r²SCAN+rVV10 on r²SCAN geometries predicts that decohesion at a (0001) layer of magnesium atoms substituting for ruthenium in hexagonal Ru [P63/mmc] (3.95 Mg per nm² or 1 per 4 primitive cells of the plane, neutral cell, cut between atomic planes 2.13 Å apart) (remark: the same calculation in r2SCAN missed its lab check) has a change in relaxed ideal work of fracture per Mg atom (energy at the new surface minus that in the bulk, negative if embrittling) of -1.62 eV and a relative change in relaxed cleavage energy compared with the pristine crystal of -15.7 %. PBEsol on rescaled r²SCAN geometries predicts that decohesion at a (111) layer of magnesium atoms substituting for aluminum in cubic Al [Fm-3m] (3.63 Mg per nm² or 1 per 4 primitive cells of the plane, neutral cell, cut between atomic planes 2.30 Å apart) (remark: the same calculation in r2SCAN missed its lab check) has a change in relaxed ideal work of fracture per Mg atom (energy at the new surface minus that in the bulk, negative if embrittling) of -0.31 eV and a relative change in relaxed cleavage energy compared with the pristine crystal of -9.0 %.